At the r²SCAN level, interstitial Zn in amorphous Zr41Si11N48 (relaxed from the largest voids, mean over sites) (remark: this method missed its lab check; a learned potential made the glass; the glass settled further at some sites; single hops understate the barrier to diffusion) shows a single-hop diffusion barrier, easiest hop of 0.95 eV and an E_sol at the TS of the minimum-barrier hop (vs. bulk Zn) of 1.55 eV.